Calculated properties

formula	space group	functional	C K-edge XLD [Mb]	energy of the first C K-edge peak below the conduction band minimum (BSE) [eV]
Ga$_3$SiCN$_3$	P3m1	BSE on r2SCAN	1.50	-2.2
Ba$_2$CN$_2$Br$_2$	C2/m	BSE on r2SCAN	19.10	2.9
rhombohedral Al$_4$C$_3$	-	BSE on r2SCAN	0.94	-3.5
AgCNO	Cmcm	BSE on r2SCAN	13.90	2.2
Ca$_2$CN$_2$F$_2$	P$\bar{3}$m1	BSE on r2SCAN	21.10	3.8
Hf$_2$CN$_4$	P$\bar{3}$m1	BSE on r2SCAN	20.10	2.0
α-CF$_4$	C2/c	BSE on r2SCAN	1.52	6.1